Simulation summary

When the reaction Hf(OtBu)4 → C16H35HfO4* + H* (by C-H scission; Hf(OtBu)4 = tetrakis(tert-butoxo)hafnium) on Ru(0001) (clean surface) (lateral cell area 1.57 nm², under 10 Pa of gas) is calculated with transition-state theory on rev-vdW-DF2//r²SCAN+rVV10 (remark: this method missed its lab check on sticking probabilities; assumes that the H is carried off; with estimated vibrations), the common logarithm of the net per-site reaction rate in s⁻¹ at 150 °C, competition from other reactions ignored is 4.1, the common logarithm of the net per-site reaction rate in s⁻¹ at 250 °C, competition from other reactions ignored is 4.0, the common logarithm of the net per-site reaction rate in s⁻¹ at 350 °C, competition from other reactions ignored is 4.0 and the common logarithm of the net per-site reaction rate in s⁻¹ at 450 °C, competition from other reactions ignored is 4.0.
We ran HSE06-D3(BJ)//r²SCAN+rVV10 on LaCl3(10-10) (1.96 nm² cell) and found that its valence band maximum of the slab relative to vacuum is -8.57 eV and its vacuum-aligned CBM energy of the slab is -2.87 eV.
When a full inhibitor layer of 1-hexyne (bound by BuCCH → C6H9* + ½ H2) on W(110) (clean surface) (1.48 nm² surface unit cell, packing density 5.4 molecules/nm²) is calculated with r²SCAN+rVV10 (remark: this method missed its lab check on layers' densities and losses; the full layer's count is a toss-up), the layer-averaged reaction energy per molecule is -3.91 eV and the ΔE for re-adding the most weakly bound molecule to the layer is -2.77 eV.
We ran DD-RSH-CAM on Y_{Ga} in zincblende GaSb (F-43m) and found that its nearest-neighbour distance d_NN of Y (neighbour: Sb), charge 0 is 2.93 Å and its Δr(Y) from the lattice site, q = 0 is 2.27 Å.
When an isolated neutral Na–Na atom pair (lowest-energy state found, zero impact parameter, as a function of c.m. collision energy) is calculated with scalar-relativistic CCSD(T) (remark: not checked against measurements), the turning-point distance for a collision energy of 1 eV is 1.850 Å, the turning-point distance for a collision energy of 3 eV is 1.563 Å, the turning-point distance for a collision energy of 10 eV is 1.263 Å, the turning-point distance for a collision energy of 30 eV is 1.026 Å, the turning-point distance for a collision energy of 100 eV is 0.783 Å and the turning-point distance for a collision energy of 300 eV is 0.516 Å.
We ran r²SCAN-D4//ωB97X-D3(BJ) on the gas-phase dissociative ionization e⁻ + SH(NEtMe) → SH + NEtMe⁺ (rearranged) + 2 e⁻ (remark: not checked against measurements) and found that its 0 K thermochemical limit for the reaction is 7.61 eV.
We ran RPBE at r²SCAN's lattice on the Nb_{Hf}–C_{O} pair in monoclinic HfO2 (charge +3, at a 3-fold site of O, C1 symmetry, local vibrational mode: the only one) (remark: its lab check passed, but had no case like this; the structure may be metastable in r2SCAN) and found that its harmonic frequency ω is 911 cm^-1.
When Mo in place of one Cu atom 2.1 Å below the Cu(111) surface is calculated with r²SCAN+rVV10 on rescaled rev-vdW-DF2 geometries (remark: the same calculation in rev-vdW-DF2 missed its lab check on pure metals), the Mo_Cu defect formation energy with chemical potentials from solid Mo and solid Cu is 2.10 eV and the seg. energy (ref. like site at depth 4.1 Å, negative favors this site) is 0.08 eV.
When Ti on Mo's site in 2H-MoS2 (P63/mmc) is calculated with DD-RSH-CAM (remark: this method missed its lab check), the max. stable charge state q is 0.00 e and the lowest thermodynamically stable charge state is -2 e.
When a Zn atom (bonded to 4 O; 3.55 Å from the defect) at an O vacancy (charge +2; the missing O was bonded to 3 In and 1 Ga; nearest metals In at 2.2 Å, Ga at 2.2 Å, In at 2.4 Å, In at 2.9 Å and Zn at 3.5 Å) in InGaZnO4 (amorphous) is calculated with DFT (r2SCAN) (remark: such values missed their lab check; a learned potential made the glass), the zinc-67 quadrupolar coupling C_Q is 17.3 MHz and the asymmetry parameter η of the electric field gradient tensor is 0.72.
When the clean Ti(0001) surface with adsorbed methanol (adsorbed as the whole molecule, 0.84 per square nanometre) is calculated with vdW-DF2 (remark: at best metastable, as a reacted form is lower in r2SCAN+rVV10), the min. d(O–Ti), adsorbate O to surface Ti is 2.38 Å.
When Al on Si's site next to interstitial H in beta-Si3N4 (P63/m) (charge -1, spin 1/2, about Cs symmetry, nucleus: N with 3 Si at 1.74 Å, 2.51 Å from the atom with the most spin) is calculated with hybrid DFT (HSE06) (remark: this charge is never the stable one), the p-orbital spin population in the atom's PAW sphere is 0.025 electrons.
We ran harmonic transition-state theory on optB88-vdW//rev-vdW-DF2 on SiH3N(CH3)2(a) → N(CH3)2(a) + SiH3(a) at the Si-terminated MoSi2(112) surface, tetragonal polymorph (remark: the same calculation in rev-vdW-DF2 missed its lab check on barriers) and found that its log10 of the forward rate constant in s⁻¹ at 200 °C is 7.8, its log10 of the forward rate constant in s⁻¹ at 300 °C is 8.6, its log10 of the forward rate constant in s⁻¹ at 400 °C is 9.1, its log10(k_rev/s⁻¹) at 300 °C, per site at unit coverages is 1.5 and its base-10 logarithm of the reactive sticking coefficient at 300 °C is 0.0.
When the gas-phase dissociation RuMeF2⁻ → RuMeF⁻ + F is calculated with ωB97M-V//ωB97X-D3(BJ) (remark: not checked against measurements; a structure keeps a stray imaginary mode), the energy of dissociation at 0 K is 4.76 eV.
When the reaction MoO2F2* → MoOF2* + O* on Mo(111) is calculated with rev-vdW-DF2 (remark: this method puts whole depositions too far uphill), the ΔE_rxn (species adsorbed separately) is -0.03 eV.
We ran DFT (r2SCAN) on a vacancy of C in 4H-SiC (P63mc) (in its lowest form at each charge) (remark: not checked against measurements) and found that its (0/+) donor level above the valence band is 1.47 eV, its pressure derivative of the (+1/0) level position above the valence-band maximum is -5 meV/GPa and its pressure dependence of the (+1/0) level depth below E_C, d(E_C − E_T)/dP is 8 meV/GPa.
When N-covered RuAl(110) at a coverage of 4.0 N atoms/nm², starting from the clean surface (surface unit cell of 1.00 nm²) is calculated with r²SCAN+rVV10 (remark: r2SCAN+rVV10's magnetism here may be an artefact), the pre-modification mean Bader charge of surface Ru that becomes bonded to 1 added N is -1.83 e, the mean QTAIM (Bader) atomic charge of surface Ru in the modified surface, 1 added N attached is -1.21 e, the average initial length of the Ru–Al back bonds left unbroken by the modification, for surface Ru atoms that bond to 1 added N is 2.577 Å and the average length of the unbroken Ru–Al back bonds after surface modification, for surface Ru atoms with 1 added N attached is 2.615 Å.
When the gas-phase dissociative electron attachment e⁻ + AlF3(PMe3) → AlF2(PMe3)⁻ (as loosely held pieces) + F is calculated with ωB97M-V//ωB97X-D3(BJ) (remark: not checked against measurements), the 0 K thermochemical limit for the reaction is 5.77 eV.
We ran DFT-PBEsol on the hop of a host Al atom into an adjacent Al vacancy in monoclinic Al8Mo3 (C2/m) (2.71 Å hop between equivalent Al 4i sites (nearest neighbor Al at 2.68 Å), jump vector (0.26, 0, -0.08) in fractional coordinates, β = 101°) (remark: not checked against measurements) and found that its migration energy E_m is 0.43 eV.
We ran hybrid DFT (HSE06) on Ge_{Zr} in monoclinic ZrO2 (charge -1, spin 1/2, about C1 symmetry, nucleus: O with 1 Ge at 1.84 Å and 2 Zr at 2.10 to 2.17 Å, 1.84 Å from the atom with the most spin) (remark: this charge is never the stable one) and found that its p-orbital spin population in the atom's PAW sphere is 0.063 electrons.
We ran HISS on fluorine substituting for oxygen in amorphous indium gallium zinc oxide (In:Ga:Zn = 2:1:1) (in place of an O atom that was bonded to Ga at 1.86 and 1.90 Å and In at 2.05 Å, Fermi level at the bottom of the conduction band, with 1/2 F2 and 1/2 O2 as references) (remark: a learned potential made the glass; not checked against measurements; one site in one model; includes a lasting rearrangement of the glass) and found that its E_form, charge state -1 is -0.74 eV.
We ran DD-PBE0 on HSE06 geometries on the Cu_{i}–C_{Si} pair in quartz (SiO2) (P3221) (charge 0, spin 1/2, about C2 symmetry, nucleus: C with 2 O at 1.28 Å and 1 Cu at 1.91 Å, part of the defect, 1.91 Å from the atom with the most spin) and found that its isotropic ¹³C hyperfine coupling constant is 290 MHz, its axial component b of the carbon-13 hyperfine tensor (A∥ = a + 2b) is 12.7 MHz and its atomic spin population (Voronoi partitioning) is 0.128 electrons.
When the gas-phase dissociation POF3 → PF3 + O is calculated with B2GP-PLYP-D3(BJ)//ωB97X-D3(BJ) (remark: not checked against measurements), the bond dissociation energy at 0 K is 5.50 eV.
When the gas-phase reaction Cd(OEt)2 → CdH(OEt) + MeCHO is calculated with CCSD(T)//PBE0-D3(BJ) (remark: not checked against measurements), the one-step enthalpy of the transition state relative to the reactants at 298 K is 140.4 kJ mol⁻¹.